Task: estimate the r²SCAN result for Sc₆SbO₁₂ (space group R-3, no. 148).
Answer: tensile strain at the peak stress 10 % and ideal tensile strength along c 13.7 GPa